{"compound": "(100)-oriented 180° domain boundary in polar orthorhombic ZrO2, space group Pca2_1", "system": "with the tetragonal pattern reversed and the polar layers in register, strained across the polar axis by -3% along a and 0% along b", "method": "HSE06 on r2SCAN+rVV10 geometries", "remark": "not checked against measurements", "calculated band gap (of a single domain, on the supercell's k-mesh) [eV]": 5.56, "calculated band gap (with the walls, on the supercell's k-mesh) [eV]": 5.32, "valence band edge relative to a single domain's [eV]": 0.11, "conduction band edge relative to a single domain's [eV]": -0.12}
{"compound": "wurtzite AlN with Mg on 8.33% of the cation sites and Ta on 4.17% of the cation sites", "system": "stress-free, one quasi-random Al42Mg4Ta2N48 cell", "method": "HSE06", "remark": "this method missed its lab check", "calculated band gap (counting any defect levels) [eV]": 4.28}